Calculated properties

r2SCAN meta-GGA gives Yb4Rh7As6 in Im-3m, #229 a Fermi velocity v_F (rms) of 1.18 ×10⁵ m/s, a product of electrical resistivity ρ and carrier mean free path λ of 23.2 ×10⁻¹⁶ Ω m² and a spin polarization P of the electric current of 39 %.